Computed values

- bare Ru(0001) versus methylated amorphous SiO2 (a model of SiOCH), with 2.8 Si-CH3 and 1.4 OH per nm², initial uptake of tricarbonyl(trimethylenemethane)ruthenium after the inhibitor thiophene (100 Pa; a full layer wherever it stays), precursor at 10 Pa: transition-state theory on r2SCAN+rVV10 (no better than guessing on published processes) (remark: this method missed its lab check on sticking probabilities; first steps on ideal surfaces, not a film's selectivity; one patch of a glass that a learned potential made; the slab may have a lower form; this approach missed its lab check on selectivity; uptake on Ru(0001) may be too high; uptake on SiOCH may be too low) log10 of the ratio of the uptake rate on Ru(0001) to that on SiOCH at 150 °C 8.9